When Zr$_{4}$GaP (P4/mcc) is calculated with r2SCAN, the E$_{f}$ is -0.87 eV/atom.

When Cu2MoO4 (Fddd) is calculated with r2SCAN+U, the E$_{f}$ is -1.27 eV/atom.

When Sc3Pd7Si4 (C2/m) is calculated with r2SCAN, the E$_{f}$ is -0.90 eV/atom.

We ran r2SCAN on PtTe (P4$_{2}$/mmc) and found that its E$_{f}$ is -0.31 eV/atom.

When ZnMnSi$_{2}$O$_{6}$ (C2/c) is calculated with r2SCAN, the E$_{f}$ is -2.53 eV/atom.

We ran r2SCAN on Th$_{2}$AlH$_{4}$ (I4/mcm) and found that its E$_{f}$ is -0.51 eV/atom.

We ran r2SCAN on CaLaN4 (P4/mmm) and found that its E$_{f}$ is -0.79 eV/atom.

We ran r2SCAN+rVV10 on M-LiTa$_{3}$O$_{8}$ and found that its E$_{f}$ is -3.08 eV/atom.

When TlPd$_{2}$S$_{3}$ (P-3m1) is calculated with r2SCAN, the E$_{f}$ is -0.46 eV/atom.

When La$_{6}$ZnSi$_{2}$ (P-62m) is calculated with revTPSS, the E$_{f}$ is -0.43 eV/atom.

We ran r2SCAN on V$_{6}$Mo$_{5}$Fe (Immm) and found that its E$_{f}$ is -0.10 eV/atom.

When CaAu$_{6}$Bi$_{2}$ (P3m1) is calculated with r2SCAN+rVV10, the E$_{f}$ is -0.27 eV/atom.